Calculations on Pd₃MgCu₂ in P3̄m1 (on the lattice of Pd3AgCu2) with WC yield a calculated energy gap of 0.00 eV.
Calculations on Ge2Sn3 in Imma with DFT (LDA) yield an average DOS within approximately ±0.2 eV of the Fermi level of 0.104 states/eV per atom.
With DFT (r2SCAN), we obtain for Ag₂ZnSiO₄ in Pc (-0.5% uniaxial strain along [001]) a calculated smallest valence-to-conduction band gap at the same k-point of 1.140 eV.
Calculations on VNb₂CN₂ in Amm2 with DFT (PBEsol) yield an electron-phonon resistivity at 300 K of 26.3 uOhm cm.
With DFT (r2SCAN), we obtain for Cs₂RuBrCl₅ in I4mm a magnetic moment per atom of 0.22 μ_B/atom.
Calculations on SrMgAgSn₂ in I4̄m2 (+3% uniaxial strain along [001]) with HSE03 (remark: without LO-TO splitting) yield a highest Γ-point phonon frequency of 223 1/cm.
With DFT (r2SCAN), we obtain for InGa₃AsSb₃ in Cm a V/N of 23.4 Å^3/atom.
With DFT (r2SCAN), we obtain for Al₃GaP₂N₂ in I4/mmm a ΔHf of -0.13 eV per atom.